First-principles data

| Compound | System | Functional | Remark | Result |
|---|---|---|---|---|
| amorphous gallium-zinc oxide (2:1 Ga:Zn) | O atom (neighbours Ga at 1.85 Å (which has 4 O), Ga at 1.89 Å (4 O), Ga at 1.89 Å (3 O); 3.06 Å from the defect) at an O vacancy holding one H (charge 0; as H on metal; the missing O was bonded to 3 Ga; nearest metals Ga at 1.6 Å, Ga at 2.1 Å, Ga at 2.1 Å, Zn at 3.4 Å and Ga at 3.5 Å) | LAK on r2SCAN geometries | a learned potential made the glass; this form is never the stable one in HSE06 | net s spin on the atom (in its PAW sphere) 0.008 electrons; net p spin on the atom (in its PAW sphere) 0.045 electrons |
| Cl vacancy in freestanding monolayer BiOCl | - | rev-vdW-DF2 | a carrier spreads over the cell; not checked against measurements | formation energy when neutral (from Cl2 gas) 3.20 eV |
| N on O's site in amorphous Ga2O3 | at an O site originally bonded to Ga at 1.83 Å, Ga at 1.90 Å, Ga at 1.93 Å | r²SCAN | a learned potential made the glass; not checked against measurements, and a related check on crystals missed; a single hole may be bound too weakly; one site in one model | transition level below conduction band (+1/0) 1.65 eV; transition level below conduction band (0/-1) 1.02 eV; transition level above valence band (+1/0) 0.65 eV; transition level above valence band (0/-1) 1.27 eV |
| In-Ga-Zn oxide (amorphous, 4:1:1 metal atomic ratio) | 12 non-hydroxyl O atoms (those within 4 Å of the defect) at interstitial H (charge -1; as a hydroxyl; nearest metals In at 2.4 Å, Zn at 2.6 Å, In at 2.8 Å, In at 2.8 Å and In at 3.1 Å) | r²SCAN | not checked against measurements; a learned potential made the glass; metals trap two of the electrons, and in HSE06 such forms are almost never as stable as charge +1; includes a lasting rearrangement of the glass; without the cell's charged background, about 0.2 eV higher per unit of positive charge | mean initial-state O 1s binding-energy shift (relative to the same atoms without the defect) -0.10 eV |
| a-InGaZnO4 obtained at a quenching rate of 3 K ps⁻¹ | Zn atom (neighbours O at 1.94, 1.97, 2.02 and 2.06 Å; H at 1.81 Å; nearest metal Ga at 2.85 Å; 1.81 Å from the defect) at interstitial H (charge 0; as H on metal; nearest metals Zn at 1.8 Å, Zn at 1.9 Å, Ga at 2.5 Å, Zn at 2.8 Å and Ga at 3.2 Å) | LAK on r2SCAN geometries | a learned potential made the glass; the structure isn't a minimum in HSE06; this form is never the stable one in HSE06 | net s spin on the atom (in its PAW sphere) -0.015 electrons; net p spin on the atom (in its PAW sphere) -0.009 electrons; net d spin on the atom (in its PAW sphere) 0.085 electrons |
| amorphous HfO2 with 6.7 OH/nm² | reaction O-H* + Hf(MeCp)2Me2 → O-Hf(MeCp)Me2* + MeCpH (Hf(MeCp)2Me2 = dimethylbis(methylcyclopentadienyl)hafnium) at a full inhibitor layer of acetic acid (bound by AcOH + OH* → C2H3O2* + H2O; 6.7 per nm²), less one molecule per cell,, 1.19 nm² periodic slab model | ωB97M-V//r2SCAN+rVV10 | not checked against measurements; a higher saddle may lie on the way; a surface atom is drawn up, over an unknown barrier; from a constrained structure, not a true saddle; one patch of a glass that a learned potential made; the true top may be higher | transition-state energy (relative to the separated reactants) 1.53 eV; activation barrier (from the adsorbed state) 2.47 eV; shift of the transition-state energy by the inhibitor (inhibited less uninhibited surface, each at its best site) 1.43 eV |
| product complex of the gas-phase ligand exchange IrF6 + SiH3N(CH3)2 → Ir(N(CH3)2)F5 + SiH3F | quartet state | ωB97X-D3(BJ) | - | entropy at 298 K and 1 bar relative to the separated reactants -118.7 J/(mol K); total Hirshfeld charge on the first reactant's atoms -0.52 e; net spin population on the first reactant's atoms 2.10 |
| Mn-doped (10-13)[1-210] symmetric tilt GB in hcp Ru | one segregated atom for every 0.67 nm² of boundary | r²SCAN | only its sign was checked against measurements; the host has moments that may be an artifact | Rice-Wang change in the work of separation per solute atom (negative if embrittling) (solute at its most stable site on either fracture surface) -0.69 eV; change in the work of separation per area (solute at its most stable site on either fracture surface) -0.17 J/m² |
| an antiparallel bilayer of PtSe2 on SnS2 in AbC CbA stacking | sites lettered from the bottom, anions in capitals, strained to a common lattice | rev-vdW-DF2 | not checked against measurements | electrostatic potential step (vacuum above minus below) -10.1 mV |
| cluster of 5 molybdenum atoms on the (101) face of α-cristobalite SiO2 bearing 4.9 silicon-bound CH3 groups per square nanometer | most stable cluster geometry obtained, surface reaction not included | rev-vdW-DF2 | the same calculation in r2SCAN+rVV10 missed its lab check | energy per atom relative to the bulk metal 3.29 eV; binding energy per atom against free atoms (positive if bound) 3.47 eV |
| short-circuited SrRuO3/PbTiO3/SrRuO3 (001) capacitor with a tetragonal P4mm film and RuO2-terminated electrodes | 17 cation planes thick, ending in PbO, cubic perovskite SrRuO3 strained to fit the film, abrupt single-domain model, with Ba in place of all the outermost cations at its top interface, polarized toward the top interface | TASK on r2SCAN+rVV10 geometries | not checked against measurements; carriers spilled into the film in r2SCAN+rVV10, so barriers and fields reflect a pinned band edge, not the interface; a band edge is near the Fermi level in r2SCAN+rVV10, so carriers may spill into the film in the reference capacitor | shift of the top interface's electron barrier from the stoichiometric interface's -0.36 eV |
| Ti adatom on a freestanding h-BN monolayer | - | HSE | the conduction band edge is a weakly bound state; such values missed their lab check | transition level below conduction band (+2/+1) 6.79 eV; transition level below conduction band (+1/0) 3.18 eV |
| alpha-Al2O3 | fluorine in an interstitial position (F_i), in the lowest-energy configuration along its migration path | HSE | not checked against measurements | relaxation volume (charge -1, Fermi level at the valence band top) 8.4 Å³; relaxation volume (charge -1, Fermi level at the conduction band bottom) 0.2 Å³ |
| gas-phase electron-impact dissociative ionization e + CF2BrCF2Br → CF2Br⁺ + CF2Br + 2e | parent molecule: 1,2-dibromotetrafluoroethane | ωB97M-V//ωB97X-D3(BJ) | - | thermochemical threshold energy at 0 K 12.05 eV |
| a free-standing (100) film of 6 cation layers cut from polar orthorhombic (Pca21) Hf0.5Zr0.5O2 | polar axis c, Hf and Zr in alternate planes, 1×2 cell, bare, doped with 2 Y for Hf and 1 O vacancy per 51 Å² cell, dopants in the middle layers | r2SCAN+rVV10 | not checked against measurements; the doped film is only metastable | solution energy (taking up bixbyite Y2O3 and giving off monoclinic HfO2) 0.623 eV per Y |
| amorphous indium-gallium oxide (3:1 In:Ga) | In atom (neighbours O at 2.05, 2.10, 2.11, 2.11 and 2.18 Å; nearest metal In at 3.20 Å; 2.25 Å from the defect) at an O vacancy (charge +2; the missing O was bonded to 1 In and 2 Ga; nearest metals Ga at 2.0 Å, Ga at 2.1 Å, In at 2.2 Å, Ga at 3.2 Å and In at 3.2 Å) | r²SCAN | such values missed their lab check, which had only other elements; a learned potential made the glass | quadrupole coupling C_Q of ¹¹⁵In 180 MHz; field-gradient asymmetry η 0.44 |
| gaseous ZnF(OH)⁺ | doublet, cation of: fluoro(hydroxo)zinc | ωB97X-D3(BJ) | - | Hirshfeld charge on the Zn atom 0.93 e; Hirshfeld charge on the F atom -0.28 e; Hirshfeld charge on the hydroxo ligand 0.35 e; Hirshfeld spin population on the Zn atom 0.03; Hirshfeld spin population on the F atom 0.01; Hirshfeld spin population on the hydroxo ligand 0.97 |
| TiN(001)/a-Al2O3/TiN(001) stack with 5.2 extra O atoms per nm² | O atom (bonded to 2 Al at 1.80 to 1.82 Å and 1 Ti at 1.91 Å; 2.5 Å from the defect's centre; 1.8 Å into the amorphous Al2O3 from the electrode's outer plane) at an O vacancy (1.9 Å into the amorphous Al2O3 from the electrode's outer plane) in a stack | PBEsol ΔSCF on r2SCAN geometries | atoms' shifts narrowly missed their lab check; one small model of the interface; the stack has a lower, rebuilt form; the shift's zero is unsure by a few tenths of an eV | core-level O 1s binding-energy shift (relative to the mean line 3 to 5.5 Å from the metal in the amorphous Al2O3 without the defect) -0.24 eV; initial-state part of the O 1s shift (relative to the mean line 3 to 5.5 Å from the metal in the amorphous Al2O3 without the defect) 0.57 eV; final-state (screening) part of the O 1s shift (relative to the mean line 3 to 5.5 Å from the metal in the amorphous Al2O3 without the defect) -0.81 eV |
| In-Ga-Zn oxide (amorphous, 1:1:4 metal atomic ratio) | O atom (bonded to 1 In and 3 Zn at 1.97 to 2.19 Å) (the higher in coupling of 2 such), no defects, quench #2 | HSE06 on r2SCAN geometries | such values missed their lab check; a learned potential made the glass | quadrupole coupling C_Q of ¹⁷O 2.85 MHz |
| aqueous [CdCl4]²⁻ ion | singlet with a tetrahedral ligand arrangement | ωB97M-V/SMD//B3LYP-D4 with 12 explicit outer waters | - | total intrinsic atomic orbital charge on the outer waters -0.46 e |
| HF on clean C54-TiSi2(001) | molecular adsorption, coverage 0.64 nm⁻² | RPA@PBEsol//r2SCAN+rVV10 | not checked against measurements; the thin slab distorts; the surface is metastable, as it has a lower form | adsorption energy (negative if bound) -0.42 eV |
| bare (110) face of molybdenum | MoCl5 adsorbed on a full inhibitor layer of (dimethylamino)trimethylsilane (bound by SiMe3(NMe2) → SiC5H14N* + ½ H2; 2.0 per nm²), less one molecule per cell,, 1.54 nm² periodic slab model | transition-state theory on rev-vdW-DF2//r2SCAN+rVV10 | not checked against measurements; with estimated vibrations | Arrhenius activation energy of molecular desorption (400 °C) 6.61 eV; log10 of the rate constant of molecular desorption in s⁻¹ (250 °C) -45.7; log10 of the rate constant of molecular desorption in s⁻¹ (400 °C) -31.4; log10 of the rate constant of molecular desorption in s⁻¹ (550 °C) -22.4 |
| SiCl2SiCl3 adsorbed on Si-terminated tetragonal MoSi2(112) precovered with 3.2 CH per nm² | periodic surface cell of 1.24 square nanometres | RPBE//rev-vdW-DF2 | the same calculation in rev-vdW-DF2 missed its lab check on clean surfaces | formation energy (against HCl(g), SiH4(g) and H2(g)) -3.83 eV; change in adsorption energy from the clean surface (positive if weaker) -0.06 eV |
| bare (0001) face of cobalt | reaction Mo(MeCp)(CO)2(NO) → C8H6MoNO3* + H* (by C-H scission; Mo(MeCp)(CO)2(NO) = dicarbonyl(methylcyclopentadienyl)(nitrosyl)molybdenum), 0.84 nm² periodic slab model | optB88-vdW//r2SCAN+rVV10 | not checked against measurements; other bonds change too | reaction energy (from the separated reactants to the adsorbed products) -2.10 eV |
| gaseous SiCl2(thf) | name: dichloro(tetrahydrofuran)silicon | ωB97M-V//ωB97X-D3(BJ) | not checked against measurements | vertical ionization energy 8.39 eV; adiabatic ionization energy 7.50 eV; adiabatic electron affinity (the anion is in loosely held pieces) 0.60 eV; anion vertical detachment energy (the anion is in loosely held pieces) 1.56 eV |
| H–Si(111) (one H on each surface Si) | ordered monolayer of the alkene C12H7F17 (Si-H* + R-CH=CH2 → Si-CH2CH2R*, R = 1H,1H,2H,2H-perfluorodecyl), 2.23 molecules/nm², 2 per cell | optB88-vdW on rev-vdW-DF2 geometries | this kind of calculation missed its lab check; such changes were mostly too negative | change in work function on coating (the step in the vacuum level, with no band bending) -0.12 eV |
| gas-phase dissociation MoO2Cl(OMe) → MoOCl(OMe) + O | - | PBE0-D3(BJ)//ωB97X-D3(BJ) | not checked against measurements | bond dissociation energy at 0 K 6.12 eV |
| In-Ga-Zn oxide (amorphous, 1:3:2 metal atomic ratio) | O atom (bonded to 1 In and 2 Ga; 3.79 Å from the defect) at an O vacancy holding one H (charge -1; as H on metal; the missing O was bonded to 3 Ga; nearest metals Ga at 1.6 Å, Ga at 1.8 Å, Ga at 2.1 Å, Ga at 3.4 Å and Ga at 3.6 Å) | r²SCAN | not checked against measurements; a learned potential made the glass; metals trap two of the electrons, and in HSE06 such forms are almost never as stable as charge +1; without the cell's charged background, about 0.2 eV higher per unit of positive charge; with the core hole its sign may differ | initial-state O 1s binding-energy shift (relative to its element's mean in the defect-free film) 0.00 eV; initial-state O 1s binding-energy shift (relative to the same atom without the defect) 0.00 eV |
| alpha-GaN | iron interstitial migration, path: the lowest for long-range travel within one plane, charge +2 | GGA-PBEsol | not checked against measurements | migration barrier 1.06 eV; migration volume (positive if pressure raises the barrier) 2.4 Å³ |
| In-Ga-Zn oxide (amorphous, 3:1:1 metal atomic ratio) | O atom (neighbours In at 2.01 Å (which has 5 O), In at 2.08 Å (6 O), In at 2.16 Å (5 O); 2.69 Å from the defect) at an O vacancy (charge +2; the missing O was bonded to 2 In and 2 Zn; nearest metals Zn at 2.2 Å, In at 2.4 Å, In at 2.5 Å, Zn at 2.7 Å and Ga at 3.4 Å), spectrum broadened by 1 eV, photon energies calibrated using the experimental ZnO peak | r2SCAN with a full core hole | such values missed their lab check; a learned potential made the glass | onset of the O K-edge absorption (where the cross-section reaches 0.25 Mb) 531.25 eV; centroid of the O K-edge absorption (over 528 to 548 eV) 538.39 eV; peak energy of the O K-edge absorption (1st of 4 peaks) 532.8 eV; peak energy of the O K-edge absorption (2nd of 4 peaks) 537.3 eV; peak energy of the O K-edge absorption (3rd of 4 peaks) 540.4 eV; peak energy of the O K-edge absorption (4th of 4 peaks) 546.0 eV |
| substrate-free ZrO2 film 5 cation layers thick, cut parallel to the (111) plane of the non-polar Pbcn crystal | indexing cell 5.0 Å × 5.6 Å × 5.2 Å, HF uptake of 1 per 48 Å² per side | r2SCAN+rVV10 | not checked against measurements; the Pbcn crystal isn't quite a minimum; it may have no barrier to the lower form; only metastable | effective coordination number in cation layer 1 (counted from the surface, mean of both faces) 5.1; effective coordination number in cation layer 2 (counted from the surface, mean of both faces) 5.8; effective coordination number in cation layer 3 (counted from the surface, mean of both faces) 5.8 |
| loss of neutral H2O on electron ionization of gas-phase Ga(OH2) to leave Ga⁺ and 2 free electrons | - | CCSD(T)//ωB97X-D3(BJ) | not checked against measurements | thermochemical threshold energy at 0 K 6.13 eV |